DFT results

zircon (ZrSiO4), Bi(Si), substitution level 1/8 by r2SCAN -> ΔE_sub 9.58 eV
Sn4GeS4Se6 (space group P3m1), Bi substituting for Sn (site 2 of 4), 1 in 12 by rVV10 -> ΔE_sub 0.78 eV